Computed values

- ordered ScGa₀.₅Al₀.₅S₃ (space group R3m), Hf atom occupying a Sc lattice site (Hf_{Sc}): the study of a defect in HSE06 (with r2SCAN+rVV10's lattice and size correction) Hf donor level below the conduction band minimum (HSE06) 0.08 eV, ionisation energy of the defect's deepest level with respect to the nearer band edge (HSE06) 0.08 eV